DFT results

Crystal; Space group; Functional; Energy of formation [eV per atom]; measured
NbNi6Al; P4/mmm; DFT (r2SCAN); -0.4; -
ZnBe2N2; R-3m; DFT (r2SCAN); -0.7; -
Cs2CaSiO4; I-4; DFT (r2SCAN); -2.7; -
stibioclaudetite (SbAsO3); P21/c; r2SCAN+rVV10; -1.4; -
PbIn4Te3; I4/mcm; r2SCAN+rVV10; -0.3; -
Li2Ba2CdTe2SeF2; Imm2; DFT (r2SCAN); -2.2; -
Na26Li2Mg24RhBi25; P4; r2SCAN+rVV10; -0.5; -
Sc2GeSe; I41/amd; DFT (r2SCAN); -1.4; -
double perovskite Ca2AlTaO6; -; DFT (r2SCAN); -3.4; -
antifluorite Na2O; -; r2SCAN+rVV10; -1.4; formation enthalpy -99.4 kcal/mol (anti-fluorite, 298 K)
NaLa4Co2Zn2B2; I4/mmm; r2SCAN+rVV10; -0.3; -
MgPtO2(OH)2; C2/c; DFT (r2SCAN); -1.4; -